First-principles data

Formula; Case; Functional; Remark; HOMO level of the slab's upper half relative to vacuum [eV]; LUMO level of the upper half of the slab relative to vacuum [eV]
AlN(0001) with 75% of the surface Al atoms terminated by NH2 and 25% by NH3, after replacement of 1.0 NH2/nm² with F; 1.00 nm² cell; r2SCAN+rVV10; the polar slab has an unscreened field; -5.41; -1.00
structurally rearranged fluorine-bearing amorphous Al2O3 with 2.7 oxygen atoms per square nanometer each replaced by 2 F; 1.11 nm² cell; HSE06//r2SCAN+rVV10; one patch of a glass that a learned potential made; -9.99; -3.33
(2×1)-reconstructed Si0.5Ge0.5(100) surface with every dimer atom capped by a single H, after adsorbing 19.6 × 10¹⁴ O atoms/cm²; 1.23 nm² cell; HSE06//r2SCAN+rVV10; "a rebuilt layer, which a real surface needn't reach; one random arrangement of the alloy; r2SCAN+rVV10 missed its lab check on level shifts"; -5.38; -3.48
amorphous HfO2 with 15.1 HCl nm⁻² adsorbed on the clean surface; 1.20 nm² cell; r2SCAN+rVV10; "a rebuilt layer, which a real surface needn't reach; one patch of a glass that a learned potential made"; -7.97; -3.79
restructured amorphous SiO2 surface bearing free OH groups following uptake of 4.1 HF per nm²; 1.45 nm² cell; r2SCAN+rVV10; "a rebuilt layer, which a real surface needn't reach; one patch of a glass that a learned potential made"; -8.58; -2.12